Simulation summary

LDA gives an isolated sheet of Al3In2GaTe3Se3 a calculated electronic band gap of 1.83 eV.